formula & space group & case & method & remark & E_form [eV] \\
\hline
Ga4P2AsSb & I-4 & neutral Sb vacancy, 32-atom cell, from the pure elements & GGA-PBEsol & - & 2.79 \\
Ti₄CN₃ & Cmmm & neutral Ti vacancy (VTi) (next to 2 C and 4 N), 32-atom supercell, referenced to the pure elements & PET-OMAD-S (machine-learned potential) & - & 5.19 \\
Co₂NiSi₆ & C2/m & neutral Ni vacancy (VNi), 36-atom supercell, referenced to the pure elements & GGA-PBE & - & 2.39 \\
Pb3S2Se & P-1 & neutral Se-on-S antisite (site 3 of 3), 36-atom cell, from the pure elements & DFT-LDA & doubtful: it includes the strain energy of another functional's geometry & 0.06 \\
Au₃AgIn & P3m1 & neutral Au on the Ag site (AuAg), 30-atom supercell, referenced to the pure elements & vdW-DF2 & doubtful: it includes the strain energy of another functional's geometry & 0.18 \\
montroydite (mercury(II) oxide) & Pnma & neutral Hg vacancy (VHg), supercell of 32 atoms, under mercury-rich conditions & PBE+D3(BJ) & - & 2.35 \\
Ga₃AsSb₂ & P3m1 & neutral Ga on the Sb site (GaSb) (site 1 of 2), 24-atom supercell, referenced to the pure elements & PET-OMat-S (machine-learned potential) & - & 1.02 \\
MgZn3O4 & P3m1 & neutral Zn-on-Mg antisite, 32-atom cell, from the pure elements & SevenNet-l3i5 (machine-learned potential) & - & 2.39 \\
SnSi₃ & R3 & neutral Si on the Sn site (SiSn) (site 3 of 3), supercell of 24 atoms, under silicon-rich conditions & PET-OMAD-S (machine-learned potential) & - & 0.37 \\
Ga₂CS & Cm & neutral Ga self-interstitial (Gaᵢ), 32-atom supercell, +3.6% in-plane biaxial strain, (10-10)-oriented in the ordered crystal's frame, pure-element reservoirs & GGA-PBEsol & - & 2.68 \\
TaNbCo₄ & F-43m & neutral Co on the Ta site (CoTa), 24-atom supercell, referenced to the pure elements & SevenNet-l3i5 (machine-learned potential) & - & 0.67 \\
Cs₂AgYBr₆ & Fm-3m & neutral Cs self-interstitial (Csᵢ), 30-atom supercell, referenced to the pure elements & r²SCAN+rVV10 & doubtful: it includes the strain energy of another functional's geometry & 1.94 \\
ZnMn2Se4 & I41/amd & neutral Mn-on-Zn antisite, 28-atom cell, from the pure elements & MS2 & doubtful: it includes the strain energy of another functional's geometry & 0.14 \\
HfCo₂ & Fd-3m & neutral Co on the Hf site (CoHf), supercell of 24 atoms, under hafnium-rich conditions & GGA-PBEsol & - & 1.88 \\
RuAl₂ & I4/mmm & neutral Al on the Ru site (AlRu), (001) biaxial strain ε = -0.5%, 27-atom cell, Ru-rich limit & r²SCAN & doubtful: it includes the strain energy of another functional's geometry & 4.09 \\
CoNiSi₄ & R-3m & neutral Co on the Ni site (CoNi), 24-atom supercell, referenced to the pure elements & MACE-MPA-0 (machine-learned potential) & - & -0.39 \\
Ti₂CoNiSi₈ & Cmmm & neutral Ni on the Si site (NiSi) (next to 2 Co, 4 Si and 2 Ti), 24-atom supercell, referenced to the pure elements & SevenNet-l3i5 (machine-learned potential) & doubtful: it relaxed to a cell whose proportions differ from the given one's by over 8% & 0.71 \\
Cd₂HgS₂Se & P3m1 & neutral Se on the Hg site (SeHg), 24-atom supercell, +1.6% in-plane biaxial strain, (0001)-oriented in the ordered crystal's frame, pure-element reservoirs & GGA-PBE & - & 1.64 \\
TaWSi4 & C2/m & neutral Si vacancy (next to 5 Si, 3 Ta and 2 W), 36-atom cell, from the pure elements & MACE-MPA-0 (machine-learned potential) & - & 1.98 \\
In₂GaPAs₂ & P1 & neutral In on the Ga site (InGa) (next to 3 As and 1 P), 24-atom supercell, referenced to the pure elements & GGA-PBE & - & 0.24 \\
cubic titanium hydride & - & neutral Ti vacancy (VTi), supercell of 48 atoms, under hydrogen-rich conditions & DFT-LDA & doubtful: it includes the strain energy of another functional's geometry & 0.53 \\
HfTi3Si8 & Amm2 & neutral Si vacancy (next to 2 Hf, 4 Si and 2 Ti), 36-atom cell, from the pure elements & PET-OMat-S (machine-learned potential) & - & 1.38 \\
InGaTe₂ & P4/mmm & neutral Ga vacancy (VGa), 32-atom supercell, referenced to the pure elements & PET-OMAD-S (machine-learned potential) & - & 0.59 \\
Ta2PdSe6 & C2/m & neutral Pd-on-Ta antisite, 27-atom cell, from the pure elements & rev-vdW-DF2 & - & 3.07 \\
TaW3Si8 & Fmmm & neutral Si vacancy (next to 5 Si, 2 Ta and 3 W), 24-atom cell, from the pure elements & GGA-PBE & - & 2.64 \\
Si₂CGe & P-4m2 & neutral Si on the C site (SiC), 32-atom supercell, referenced to the pure elements & r²SCAN+D3(BJ)-ATM+SOC & doubtful: it includes the strain energy of another functional's geometry & -0.45 \\
PtPdTe2S2 & Pm & neutral S-on-Te antisite (9-fold site), 24-atom cell, from the pure elements & DFT-LDA & doubtful: it includes the strain energy of another functional's geometry & 0.15 \\
CsCd4As3 & R-3m & neutral As vacancy (4-fold site), 32-atom cell, from the pure elements & GGA-PBEsol & - & 1.33 \\
ferroelectric orthorhombic hafnia & - & neutral O vacancy (VO) (4-fold site), supercell of 24 atoms, under oxygen-rich conditions & MACE-MPA-0 (machine-learned potential) & - & 6.40 \\
Pb3CdSSe3 & R3m & neutral Pb-on-S antisite, 32-atom cell, from the pure elements & PET-MAD-S 1.6 (machine-learned potential) & - & 3.07 \\
CdZn₅O₆ & P3m1 & neutral O vacancy (VO) (site 1 of 6), 36-atom supercell, referenced to the pure elements & optB88-vdW & doubtful: it includes the strain energy of another functional's geometry & 4.02 \\
Nb2S3Se & P3m1 & neutral Se vacancy (site 2 of 2), 36-atom cell, from the pure elements & GGA-PBE & doubtful: it includes the strain energy of another functional's geometry & 1.78 \\